| crystal | space group | case | method | remark | result |
|---|---|---|---|---|---|
| non-ferroelectric orthorhombic Hf0.5Zr0.5O2 with Pbcn symmetry | - | film constrained in plane to the (011) net of the polar phase, biaxially strained by +3%, own lowest-energy orientation, alloy modeled by one Hf16Zr16O64 SQS | r²SCAN | not checked against measurements | smallest pseudocubic lattice constant 4.831 angstrom; middle pseudocubic lattice parameter 5.425 angstrom; longest cell edge in the pseudocubic setting 5.690 angstrom |
| Ni at the (11-21)[1-100] symmetric tilt boundary in hexagonal close-packed Ru | - | Ru-site substitution, solute areal density 4.77 nm⁻² | r²SCAN + Landauer transport | this method missed its lab check on pure metals' clean boundaries; may not be converged | additional specific resistance due to the solute 0.042 fΩ m²; specific resistance 0.438 fΩ m²; average probability of electron reflection 40.7 %; Landauer conductance per unit area 0.9308 ×10¹⁵ S/m² |
| Ga vacancy with added 2 H near the interface of Al2O3 on As-terminated In0.5Ga0.5As(001) | - | top interface Al2O3/In0.5Ga0.5As(001) with As termination, no. 1, 5.4 Å on the In0.5Ga0.5As side | r²SCAN | one site in one model; the defect moves or rebonds away from this site; not checked against measurements | total binding energy with respect to 2 isolated H atoms (positive = stable), with the charge state held at +1 4.67 eV; total binding energy with respect to 2 isolated H atoms (positive = stable), with the charge state held at 0 5.48 eV; binding energy w.r.t. 2 gas-phase H atoms (positive when bound), Fermi level at the valence band edge of In0.5Ga0.5As 5.07 eV; energy to remove 2 H atoms to the free-atom limit, Fermi level at the In0.5Ga0.5As midgap 5.26 eV; energy released on binding 2 free H atoms, EF = E_CBM of In0.5Ga0.5As 5.45 eV |
| Ti3SiC2 | P63/mmc, hexagonal | Ge diffusing by the vacancy mechanism, Si-site substitutional–vacancy pair, vacancy also on the Si site | PBEsol on r²SCAN geometries | not checked against measurements | binding energy of the solute–vacancy pair (positive values mean binding) 0.01 eV |
| α-cristobalite SiO2(101) with 4.9 single silanols per nm² | - | etch step (*O)3SiF + HCl(g) + NH3(g) → (*O)2SiClF + *OH + NH3(g) (HCl breaking the Si-O back bond, with NH3 as the proton's relay), 1.63 nm² cell | rev-vdW-DF2//r²SCAN+rVV10 | r2SCAN+rVV10 missed its lab check on barriers; a higher saddle may lie on the way; the product is barely a minimum; the saddle covers only a later part of the step; the saddle covers only part of the step | energy barrier for the back reaction from the adsorbed product complex 0.00 eV |
| amorphous In-Ga oxide (In:Ga = 1:2) | - | O atom (neighbours Ga at 1.95 Å (which has 5 O), Ga at 1.99 Å (5 O), In at 2.15 Å (5 O), In at 2.49 Å (5 O); 2.69 Å from the defect) at an O vacancy holding one H (charge +1; as H on metal; the missing O was bonded to 3 In and 1 Ga; nearest metals Ga at 1.9 Å, In at 2.1 Å, In at 2.3 Å, In at 2.7 Å and In at 3.6 Å) | r²SCAN | not checked against measurements; a learned potential made the glass; without the cell's charged background, about 0.2 eV higher per unit of positive charge; with the core hole its sign may differ | initial-state chemical shift of the O 1s binding energy from its mean in the defect-free film 0.48 eV; initial-state oxygen 1s core-electron binding energy minus that of the same atom without the defect 0.39 eV |
| ferroelectric orthorhombic HfO2 | - | V(O)-Y(Hf) pair, charge +2, spin 1/2, on the O site with 3 Hf at a mean 2.10 Å, about C1 symmetry, nucleus: O with 3 Hf at 2.05 to 2.33 Å and 1 O at 2.30 Å, 2.3 Å from the atom with the most spin | r²SCAN on HSE06 geometries | the electron may be partly the host's own | eQV_zz/h at the ¹⁷O nucleus -5.58 MHz; spin density integrated over the atom's Voronoi cell 0.362 electrons |
| solid Fe(C7H7O2)(C5H5) (C7H7O2 has SMILES COC([O-])=C1C=CC=C1) | - | molecular crystal, space group P21/c, Z = 8 in the primitive cell | rev-vdW-DF2 | this method missed its lab check on differences between like compounds; this functional's sublimation energies depend on the pseudopotentials | sublimation energy at 0 K without ZPE 105.1 kJ mol⁻¹; sublimation enthalpy at 298 K from the static energy with a −2RT correction 100.1 kJ mol⁻¹; rigid-molecule static sublimation energy (in-crystal molecular geometry) 108.4 kJ mol⁻¹; molecular relaxation energy (gas-phase minimum minus isolated molecule at its crystal geometry) -3.4 kJ mol⁻¹ |
| interstitial H near the interface of SiO2 on Ge(001) | - | 1.0 Å into the amorphous SiO2 from interface 2, bonded to 1 O at charge +1, bonded to 1 Ge at charge -1 | HSE06 | one site in one model; the H stays a proton, with its electrons on the stack's own atoms | net spin polarization N↑ − N↓ in charge state 0 1 μB; nearest-neighbour distance of the H atom (H–O), q = 0 0.965 angstrom; intrinsic atomic orbital (IAO) partial charge of H in charge state 0 0.42 e; Hirshfeld spin on the main spin-bearing atom, Ge, q = 0 0.38 μB |
| an O vacancy near the interface of amorphous SiO2 on monolayer MoS2 | - | 6.5 Å into the amorphous SiO2 from interface 2, at a site bonded to 2 Si | HSE06+D3(BJ) | one site in one model; a nearby site is lower; a lower state of another sort isn't counted; includes a wider rearrangement of the stack; not converged with the cell's size; this method missed its lab check | effective U for charge state +1 -3.00 eV |
| AlSb | - | P(Al), q = +1, S = 1/2, no scattering by free electrons or holes | r²SCAN + T-matrix and Boltzmann transport | this method missed its lab check on dopants that give free carriers; the defect's scattering is probably a little low; leaves out scattering by the defect's spin or reorientation | defect concentration at which κ_latt(300 K) is 10% below its defect-free value 4.3e+18 per cm³; defect concentration at which κ_latt(300 K) is 50% below its defect-free value 5.8e+19 per cm³ |
| monolayer of MoS2, then modified (S replaced by 2 O: 2.9 per nm²) | - | recoil ejection of SO2 from the surface, kick along the outward normal to the group SO2 as a whole with ligands that it shared with its neighbours, which has 1 S-O and 1 O-Mo bonds to the surface and whose S lies 0.87 Å below the highest atom, 1.40 nm² cell at 0 K | r²SCAN | not checked against measurements | ΔE for removal of neutral SO2 to infinity (all atoms frozen) 3.02 eV |